Computed values

a-InGaZnO4 cooled at a rate of 3 × 10¹² K/s, In atom (with a share of the trapped electrons; neighbours O at 2.06, 2.12, 2.46 and 2.51 Å; nearest metal In at 2.96 Å; 1.78 Å from the defect) at an O vacancy (charge 0; the missing O was bonded to 2 In and 1 Zn; nearest metals In at 1.8 Å, In at 1.9 Å, Zn at 2.0 Å, Ga at 3.0 Å and Zn at 3.4 Å) by LAK ΔSCF on r²SCAN geometries (remark: not checked against measurements; a learned potential made the glass) → indium 3d core-level binding energy minus its mean value in the film without defects -0.36 eV
c-In2O3, F–F defect pair (F_i–F_O), charge 0, atom: In with 5 O at 2.14 to 2.25 Å and 2 F at 2.17 to 2.20 Å, 2.2 Å from the defect by PBEsol ΔSCF on r²SCAN geometries (remark: such values missed their lab check, which had only other elements) → In 3d XPS chemical shift vs. the equivalent site in the defect-free crystal 0.10 eV, In 3d binding energy minus its site-averaged value in the defect-free lattice 0.11 eV